Simulation summary

Q: What does PBEsol ΔSCF on r²SCAN+rVV10 geometries give for a C atom (in C5H7O2; bonded to 2 O and 2 C) of reacted acetylacetone (enol) (split into C5H7O2 (on C) and H (on C)) on bare diamond(100), with symmetric dimers (2×1) (coverage 0.99 per nm²) (remark: not checked against measurements; other products may be lower)?
A: The C 1s core-level shift relative to C bonded to O and 2 C in gas-phase Hacac (heavy-atom neighbors at 1.25, 1.43 and 1.50 Å) is 0.33 eV.